Computed values

freestanding (001)-oriented tetragonal Hf0.5Zr0.5O2 (P42/nmc) thin film with a thickness of 6 cation layers, indexing cell 3.6 × 3.6 × 5.2 Å, alternate-plane Hf/Zr order, substitution per face: 2 × (2 F for one O) per 26 Å² by r²SCAN+rVV10 (remark: not checked against measurements; the film left that phase as it relaxed, and what it became depends on the search) => relative change in interlayer spacing from the bulk value for cation layers 1 and 2 (layer 1 at the surface, mean of the two faces) -1.2 %, relative change in interlayer spacing from the bulk value for cation layers 2 and 3 (layer 1 at the surface, mean of the two faces) -2.1 %, relative change in interlayer spacing from the bulk value for cation layers 3 and 4 (layer 1 at the surface, mean of the two faces) -1.9 %
clean (0001)-oriented α-Al2O3 surface, surface O atom (bonded to 2 Al, and to Si of the adsorbate; 0.2 Å above the adsorbate-free surface's top heavy atom) beside reacted SiMeCl3 (split into CH3Cl2Si (on Al and O) and Cl (on Al)), surface concentration Γ = 0.73 nm⁻² by r²SCAN ΔSCF on r²SCAN+rVV10 geometries (remark: its lab check passed, but had no case like this; other products may be lower) => EB(O 1s) (adsorbate-free surface E_vac = 0, calibrated to one experimental line) 537.33 eV, ΔEB(O 1s) relative to the substrate line 1.99 eV, O 1s BE shift from the substrate line (initial-state part only) 1.85 eV, core-hole screening contribution to the O 1s BE shift relative to the substrate signal 0.14 eV
SrTiO3 in the perovskite structure with 1 La and 1 Al substituting for Sr and Ti, respectively, per 8 f.u., one special quasirandom structure, stress-free, space group P1, pseudo-cubic axes ordered a ≤ b ≤ c by LDA (remark: not checked against measurements) => a-axis length 3.837 Å, cell parameter along the b axis 3.843 Å, c-axis length 3.843 Å, V/f.u. 56.66 Å^3, mean interoctahedral B–X–B bond angle 169.4 degrees, maximum deviation of the cell angles from 90° 0.2 degrees
N vacancy with added O near the interface of pseudomorphic Al0.25Ga0.75N on GaN(0001), distance from interface 1 1.6 Å, within GaN, (0001) Ga-face in contact with Al0.25Ga0.75N by HISS (remark: one site in one model; not checked against measurements) => binding energy with respect to atomic O (positive = exothermic binding), q = +1 → +1 8.15 eV, binding energy relative to an isolated O atom (positive if bound) with the Fermi level at the valence band maximum of GaN 6.38 eV, energy released on binding a free O atom with the Fermi level in the middle of the GaN band gap 8.15 eV, binding energy relative to an isolated O atom with the Fermi level at the conduction band minimum of GaN (positive = bound) 7.29 eV
gaseous PHF, name: fluorohydridophosphorus by ωB97M-V//ωB97X-D3(BJ) (remark: not checked against measurements) => vertical ionization potential 9.35 eV, adiabatic IE 9.23 eV, VEA 0.91 eV, adiabatic electron affinity (EA_a) 1.04 eV, anion vertical electron detachment energy (VEDE) 1.15 eV
loss of H⁻ from AlHF2 on gas-phase electron attachment to leave neutral AlF2 by PBE0-D3(BJ)//ωB97X-D3(BJ) (remark: not checked against measurements) => thermodynamic threshold (T = 0 K) 2.85 eV
ZrO2 in the tetragonal P42/nmc structure with Sr replacing 6.25% of the cations, charge-balanced by vacancies on 3.12% of the O sites, epitaxially strained to the (111) plane of the polar phase at 0% biaxial strain, in its own lowest-energy orientation, single Zr30Sr2O62 SQS by GGA-PBEsol (remark: not checked against measurements) => average high-frequency dielectric constant ε∞ 5.42
free-standing (100) slab of polar orthorhombic (Pca21) Hf0.5Zr0.5O2 with 6 cation layers, polar axis c, Hf and Zr in alternate planes, 1×2 cell, bare, doped with 1 Si for Hf per 51 Å² cell, dopants in the middle layers by r²SCAN+rVV10 (remark: not checked against measurements; includes the doped film's leaving its phase) => mean effective coordination number (ECoN) of Si 4.0, average length of the bonds formed by silicon 1.663 Å, average net Bader charge per Si atom 3.20 e, mean Δ(bond vector) far from dopants 0.37 Å